According to harmonic transition-state theory on r2SCAN+rVV10//rev-vdW-DF2, Al–F bond cleavage in adsorbed AlF on Mo(110), leaving Al* and F* (remark: the same calculation in rev-vdW-DF2 missed its lab check on barriers) has a log10 of the forward rate constant in s⁻¹ (200 °C) of -0.7, a log10 of the forward rate constant in s⁻¹ (300 °C) of 1.6, a log10 of the forward rate constant in s⁻¹ (400 °C) of 3.2, a log10 of the backward rate constant in s⁻¹ (300 °C, per site at unit coverages) of 7.6 and a log10 of the reaction probability per collision from the gas (300 °C) of 0.0.